## MgMo₂O₄ (Fd3̄m)
r2SCAN+U results
net magnetisation per magnetic atom with non-collinear spins allowed: 0.00 μ_B

## perovskite YRuO₃
r2SCAN meta-GGA results
net magnetisation per magnetic atom with non-collinear spins allowed: 0.00 μ_B

## angelellite (Fe₄O₃(AsO₄)₂)
r2SCAN+U results
net magnetisation per magnetic atom with non-collinear spins allowed: 0.00 μ_B